crystal & space group & functional & highest plasma frequency [eV] & ratio of the highest to the middle plasma frequency \\
\hline
V3S & I-42m, tetragonal & r²SCAN+rVV10 & 2.36 & 1.4 \\
BaTc3As3 & P63/m, hexagonal & r²SCAN+rVV10 & 3.76 & 2.4 \\
NaW3O9 & Cmmm, orthorhombic & r²SCAN+rVV10 & 4.07 & 1.0 \\
Ba2W3As3 & P-6m2 & r²SCAN+rVV10 & 2.86 & 2.7 \\
PrRhSn & P-62m, hexagonal & r²SCAN+rVV10 & 3.31 & 1.3 \\
HfNi4As2 & P42/mnm, tetragonal & r²SCAN+rVV10 & 3.95 & 1.3 \\
Sc3ZrC3 & R3c, rhombohedral & r²SCAN+rVV10 & 2.59 & 1.2 \\